{"formula": "VReFe4", "sg": "F-43m, No. 216", "case": "(001) in-plane biaxial strain of -1%", "xc": "LDA", "net magnetization [Bohr magnetons per atom]": 0.5}
{"formula": "FePd2Ni", "sg": "P2/m, No. 10", "case": "pressure: 12 GPa", "xc": "r2SCAN+SOC", "net magnetization [Bohr magnetons per atom]": 1.1}
{"formula": "CoIr2Ni3GeSi5", "sg": "Pmm2, No. 25", "xc": "PBEsol", "net magnetization [Bohr magnetons per atom]": 0.0}
{"formula": "U3O8 (triuranium octoxide)", "sg": "Cmmm, No. 65", "case": "relaxed from C222", "xc": "BEEF-vdW", "net magnetization [Bohr magnetons per atom]": 0.2}
{"formula": "Fe2Ni", "sg": "Immm, No. 71", "xc": "r2SCAN", "remark": "doubtful: it relaxed to a cell whose proportions differ from the given one's by over 8%", "net magnetization [Bohr magnetons per atom]": 2.2}
{"formula": "SrCaRu2O6", "sg": "P4/mmm", "case": "on the lattice of SrCaSn2O6", "xc": "WC", "net magnetization [Bohr magnetons per atom]": 0.4}
{"formula": "MnTiCl6", "sg": "R-3, No. 148", "xc": "TASK", "net magnetization [Bohr magnetons per atom]": 0.6}
{"formula": "nickel orthosilicate spinel", "xc": "DD-RSH-CAM", "net magnetization [Bohr magnetons per atom]": 0.6}
{"formula": "UAgAl", "sg": "P63/mmc", "xc": "HSE06", "net magnetization [Bohr magnetons per atom]": 1.0}
{"formula": "BaCoSe2O8", "sg": "R-3, No. 148", "case": "moments aligned in the same direction", "xc": "PBEsol", "net magnetization [Bohr magnetons per atom]": 0.2}
{"formula": "RhCo3", "sg": "P-6m2", "xc": "MS2", "net magnetization [Bohr magnetons per atom]": 1.4}
{"formula": "Sr2CuSb2O8", "sg": "C2/m, No. 12", "case": "cell parameters taken from Sr2CuP2O8", "xc": "rSCAN", "net magnetization [Bohr magnetons per atom]": 0.1}